formula  space group  functional  volume [Å³/atom]
ThMn2GaSi  I4mm  DFT (r2SCAN)  18.5
cubic Ni2Pt3  P4_132  DFT (r2SCAN)  13.6